Calculated properties

* rhombohedral Mg2YBiO6 (space group R3), point defect Vac_Y^{×}, periodic cell with 40 atoms: DFT-HSE06 (remark: doubtful) theoretical widest DOS gap near the Fermi level EF 2.111 eV
* hexagonal Zr2Se(11-20) surface (space group P6_3/mmc), film thickness 3.5 Å: DFT-PBEsol near-Fermi-level density of states (DOS, window half-width ≈ 0.2 eV) 1.230 states/eV per atom
* tetragonal tungstia (space group P4/ncc), point defect Rh_W, on 1 of 8 sublattice sites: r²SCAN0 theoretical widest DOS gap near the Fermi level EF 1.451 eV, theoretical gap between the highest occupied and lowest unoccupied levels 1.451 eV, total spin moment per cell 3 μ_B, highest spin magnetic moment among all atomic sites 1.092 μ_B [experiment: undoped WO3 (γ, monoclinic I): band gap = 2.6 eV (298 K)]
* rhombohedral barium metastannate (space group R-3), point defect Vac_O^{×}, 40-atom supercell, elemental reference states: DFT (LDA) (remark: doubtful: it includes the strain energy of another functional's geometry) formation enthalpy 4.51 eV